Calculations on α-cristobalite SiO2(101) with 4.9 Cl per nm² and adsorbed CF2 (non-dissociative adsorption, θ = 0.61 nm⁻²) with r2SCAN+rVV10 (remark: at best metastable, as a reacted form is lower in r2SCAN+rVV10) yield a total Bader charge summed over the adsorbate atoms, net of nuclear charge of -0.01 e and a vacuum level shift ΔE_vac due to adsorption of -0.08 eV.

With HSE, we obtain for Hf on La's site next to a vacancy of La in hexagonal La2O3 (P-3m1) (charge +1, spin 1/2, about C1 symmetry, nucleus: O with 1 O at 1.33 Å and 5 La at 2.75 to 2.95 Å, 1.33 Å from the atom with the most spin) (remark: a lower, rearranged state exists; the sign means little, as η is near 1) a ¹⁷O nuclear quadrupole coupling e²Qq/h of -13.7 MHz and an EFG asymmetry (V_xx − V_yy)/V_zz of 0.99.